DFT results

Crystal, Symmetry, Case, Method, Result, experimental value
tetragonal B2AsP, P-4m2, 1 + 1 superlattice, BLYP, ε(0) 9.3, -
tetragonal SrMgTaPt2, I-4m2, -, MACE-MPA-0 (machine-learned potential), VRH shear modulus G 29.05 GPa; E_VRH 77.37 GPa; elastic stiffness coefficient c11 120.6 GPa; elastic stiffness coefficient c12 52.28 GPa; elastic stiffness coefficient c13 61.46 GPa; elastic stiffness coefficient c33 99.45 GPa, -
orthorhombic tungsten silicide (WSi2), Fmmm, -, r2SCAN meta-GGA, lattice parameter a 4.542 Å; length of lattice vector b 4.543 Å; c-axis lattice parameter 7.802 Å; ρ_calc 9.901 g/cm3; ⟨d_NN⟩ 2.587 Å; mean interatomic distance between silicon and its 10 nearest neighbouring atoms 2.615 Å, WSi2 (I4/mmm): density 9.9 g/cm³ (300 K)
TiCr2, Fd-3m, -1.5% biaxial strain in the (001) plane, MACE-MPA-0 (machine-learned potential), softest optical mode frequency at q = 0 (negative if unstable) 177.4 1/cm, -